Computed values

OZn, sulfur-for-oxygen substitution next to a silver-for-zinc substitution, charge -1, atom: Ag with 3 O at 2.27 to 2.29 Å, 1 S at 2.45 Å and 2 Zn at 2.86 to 2.87 Å, part of the defect / PBEsol ΔSCF on r²SCAN geometries (remark: such values missed their lab check, which had only other elements) / core-level Ag 3d binding-energy shift (relative to Ag on Zn's site at charge -1) 0.36 eV